We ran r²SCAN on CaCo2O4 (P21/m) and found that its mean atomic volume is 11 Å³/atom.